formula	system	functional	remark	result
m-phase HfO2(001) on an amorphous SiO2 layer	Hf atom (bonded to 6 O at 2.03 to 2.15 Å; 2.3 Å from the defect's centre; 6.2 Å into the monoclinic HfO2 from the other interface) at an O vacancy (charge +2; 5.9 Å into the monoclinic HfO2 from the interface) in a stack	PBEsol ΔSCF on HSE06 geometries	atoms' shifts narrowly missed their lab check; one small model of the interface; the frozen core made Hf's shifts 21% too large in test molecules	ΔBE of Hf 4f (reference: mean line inside monoclinic HfO2, defect absent) 0.44 eV; initial-state Hf 4f binding-energy shift with respect to the mean peak position inside the monoclinic HfO2 without the defect 0.43 eV; final-state contribution to the Hf 4f core-level shift relative to the average line inside defect-free monoclinic HfO2 0.01 eV
Ti3AlC(001)/a-HfO2/Ti3AlC(001) stack	Hf atom (bonded to 6 O at 2.03 to 2.29 Å and 1 Al at 3.33 Å; 4.0 Å from the defect's centre; 2.8 Å into the amorphous HfO2 from the electrode's outer plane) at C on O's site (0.4 Å outside the electrode's outer plane) in a stack	PBEsol ΔSCF on r2SCAN geometries	atoms' shifts narrowly missed their lab check; one small model of the interface; includes a wider rearrangement of the stack; atoms move off their sites; the stack's own moments are left out; without the defect, a final state screened by an electron from the metal, up to 1 eV under the poorly screened one; a final state screened by an electron from the metal, up to 1 eV under the poorly screened one; the frozen core made Hf's shifts 21% too large in test molecules	Hf 4f BE shift vs. the same atom without the defect -0.43 eV; initial-state term of ΔE_B(Hf 4f) relative to the same atom in the defect-free model -0.07 eV; final-state contribution to the Hf 4f core-level shift relative to the same atom without the defect -0.36 eV